At the r2SCAN level, Rb2ZrCl2Br4 [C2/m] (-2% uniaxial strain along [010]) shows a lowest Γ-point phonon frequency excluding acoustic modes (imaginary reported as negative) of 15.48 cm⁻¹, an average ε_∞ of 3.188 and a directionally averaged long-wavelength refractive index of 1.786.